Rb2HfBr4F2 (C2/m, monoclinic) | r2SCAN+rVV10 | hole mass 19° off [101]: 0.92 mₑ | hole mass 19° off [10−1]: 2.8 mₑ | b-axis hole effective mass: 3.2 mₑ
Li2BaPH (Cmcm, orthorhombic) | DFT-r2SCAN | hole effective mass along [001]: 0.28 mₑ | hole effective mass along the a axis: 0.51 mₑ | b-axis hole effective mass: 4.4 mₑ